[HSE06-D3(BJ)//r²SCAN+rVV10] AlN(0001) with 0.75 ML NH2 + 0.25 ML NH3 on the surface Al atoms, reaction N-H* + Mo(MeCp)(CO)2(NO) → N-Mo(CO)2(NO)* + MeCpH (Mo(MeCp)(CO)2(NO) = dicarbonyl(methylcyclopentadienyl)(nitrosyl)molybdenum), 1.00 nm² cell (remark: not checked against measurements; the polar slab has an unscreened field): reaction energy including product desorption, relative to the separated reactants = 0.01 eV, ΔE, separated reactants → separated products, annealed surface = -0.27 eV